Computed values

formula & space group & method & elastic Debye temperature [K] \\
\hline
Ag2H6SeSO10 & P1, no. 1 & r2SCAN meta-GGA & 212.0 \\
AlScCu2O4 & P2/m, no. 10 & DFT (PBEsol) & 525.8 \\
Al2GaP3 & P3m1, no. 156 & DFT-LDA & 504.6 \\
Zr3Si3N8 & R3, no. 146 & DFT (PBEsol) & 571.1 \\